Simulation summary

formula & symmetry & system & method & remark & result & expt. \\
\hline
Hf2Ba2N3Cl3 & #115 & - & LAK & - & mh* (harmonic average over directions) 0.631 m_e & - \\
LiGaMo2O8 & P-1 & - & PBEsol & doubtful: two programs disagree under PBEsol & mh* (harmonic average over directions) 5.517 m_e & - \\
Mg2HgS2Se & #156 & - & LDA & - & mh* (harmonic average over directions) 0.262 m_e; polycrystalline shear modulus in the Voigt-Reuss-Hill approximation 16.59 GPa; aggregate Young's modulus Y (VRH) 45.29 GPa; elastic modulus C11 87.31 GPa; elastic modulus C12 46.88 GPa & - \\
lead(II) oxide & - & two-dimensional crystal, fixed SnO cell & PBEsol & doubtful: it relaxed to a cell whose proportions differ from the given one's by over 8% & mh* (harmonic average over directions) 2.488 m_e & - \\
Mg2Cd3HgTe6 & Cm & +3% biaxial strain in the (100) plane & PBE & - & mh* (harmonic average over directions) 0.189 m_e; E_strained − E_unstrained 6.744 meV per atom; ⟨σ∥⟩ (tension positive) 1.017 GPa & - \\
Al2TeSe & R3m & - & PBE+D4 & - & mh* (harmonic average over directions) 0.325 m_e; polycrystalline shear modulus in the Voigt-Reuss-Hill approximation 17.36 GPa; aggregate Young's modulus Y (VRH) 43.43 GPa; elastic modulus C11 81.58 GPa; elastic modulus C12 21.48 GPa & - \\
WSnO5 & #31 & ε = +2.4% along [001], all other strain components zero & PBE & - & mh* (harmonic average over directions) 2.332 m_e; E_strained − E_unstrained 4.303 meV per atom; axial stress under uniaxial loading (tensile positive) 4.147 GPa & - \\
Na3H6TaO7 & #146 & (0001) in-plane biaxial strain of +2.4% & PBEsol & doubtful & mh* (harmonic average over directions) 5.316 m_e & - \\
Sc2YLaO6 & #8 & under uniaxial strain of +2.25% in the [100] direction & r2SCAN & doubtful & mh* (harmonic average over directions) 1.832 m_e & - \\
BaZnC2O6 & R-3m & - & PBEsol+D3(BJ) & - & mh* (harmonic average over directions) 1.742 m_e & - \\
BaPbHf2O6 & Pmm2 & +2.4% uniaxial strain along [001], other dimensions held & PBEsol & doubtful & mh* (harmonic average over directions) 1.538 m_e & - \\
Pb2NaCsCl6 & #123 & - & PBE & - & mh* (harmonic average over directions) 0.188 m_e & - \\
PbAg2GeSe4 & #40 & - & r2SCAN & - & mh* (harmonic average over directions) 0.681 m_e & - \\
SnGe4SeTe4 & #8 & (100)-plane biaxial strain: -3%, cell clamped out of plane & r2SCAN+rVV10 & doubtful: the gap is so narrow that the bands may be inverted & mh* (harmonic average over directions) 0.065 m_e & - \\
delafossite AgInO2 & #166 & fixed LuAgO2 cell & r2SCAN & doubtful & mh* (harmonic average over directions) 1.901 m_e & - \\
Zn4GeSi3N8 & #81 & - & vdW-DF-C09 & - & mh* (harmonic average over directions) 1.273 m_e & - \\
Y2ScAlO6 & P-6m2 & - & MS2 & - & mh* (harmonic average over directions) 1.430 m_e & - \\
8H-ZnS & P63mc & - & PBEsol & - & mh* (harmonic average over directions) 0.377 m_e & ZnS (phase not stated): hole mass 0.58 m_e (300 K, zincblende and wurtzite not distinguished) \\
Sn2PbBaO6 & #123 & - & PBE & doubtful & mh* (harmonic average over directions) 1.504 m_e & - \\
TiSi4C5 & R3m & at 6 GPa & GFN1-xTB (tight binding) & - & mh* (harmonic average over directions) 1.195 m_e & - \\
K2O & Fm-3m & - & PBEsol & doubtful & mh* (harmonic average over directions) 3.917 m_e & - \\
alpha-silver orthovanadate & - & (001) in-plane biaxial strain of -2.25% & r2SCAN+rVV10 & - & mh* (harmonic average over directions) 1.221 m_e & - \\
AlBN2 & #160 & ε = +1% along [0001], all other strain components zero & SCAN & doubtful & mh* (harmonic average over directions) 0.673 m_e & - \\
SnRb4O4 & #2 & under uniaxial strain of +3% in the [100] direction & PBE & - & mh* (harmonic average over directions) 3.314 m_e; E_strained − E_unstrained 0.604 meV per atom; axial stress under uniaxial loading (tensile positive) -0.134 GPa & - \\
tantalum pentoxide & #59 & (100) in-plane biaxial strain of +0.75% & PBE & - & mh* (harmonic average over directions) 2.342 m_e; E_strained − E_unstrained 1.479 meV per atom; ⟨σ∥⟩ (tension positive) 2.377 GPa & - \\
rutile-type vanadium(II) fluoride & - & - & mBJ & - & mh* (harmonic average over directions) 4.410 m_e; largest atomic spin magnetic moment 2.760 μ_B & - \\
ZrSSe & - & two-dimensional crystal, +3% in-plane biaxial strain & rSCAN & - & mh* (harmonic average over directions) 0.252 m_e; E_strained − E_unstrained 19.13 meV per atom; mean normal membrane stress (tension positive) 2.406 N/m & - \\
Zn5MgO6 & #8 & under uniaxial strain of +2.4% in the [100] direction & PBE & - & mh* (harmonic average over directions) 0.578 m_e; E_strained − E_unstrained 2.322 meV per atom; axial stress under uniaxial loading (tensile positive) 2.877 GPa & - \\
V6Na3N11 & #100 & (100) in-plane biaxial strain of +1.2% & PBEsol & - & mh* (harmonic average over directions) 1.717 m_e; E_strained − E_unstrained 1.077 meV per atom; ⟨σ∥⟩ (tension positive) 1.103 GPa & - \\
Al3P2As & #156 & - & PBE & - & mh* (harmonic average over directions) 0.319 m_e & - \\
cubic cesium tin bromide & - & under uniaxial strain of -2% in the [110] direction & PBE & - & mh* (harmonic average over directions) 0.070 m_e; E_strained − E_unstrained 0.858 meV per atom; axial stress under uniaxial loading (tensile positive) -0.333 GPa & - \\
InAl3N4 & Cm & - & PBEsol & doubtful & mh* (harmonic average over directions) 0.811 m_e & - \\